We ran PBE+D3(BJ) on BiSb2Te3 (P3m1) and found that its energy of formation is -0.15 eV per atom.
We ran DFT-PBE on rhombohedral LuAP (R32, no. 155) and found that its volume is 11.3 Å³ per atom.